First-principles data

## diamond cubic Si, Pt-As pair (Pt<sub>Si</sub>–As<sub>Si</sub>), charge -1, spin 1, about C3v symmetry, nucleus: Si with 4 Si at 2.36 Å, 7.69 Å from the atom with the most spin, mean of 6 alike
HSE06 results
remark: the ground state is unsure; sensitive to the k-mesh; rough, as it's sensitive to the k-mesh; the isotropic part lacks core polarization
isotropic hyperfine constant a(²⁹Si): -4.27 MHz
anisotropic ²⁹Si hyperfine constant b (A∥ = a + 2b): -0.80 MHz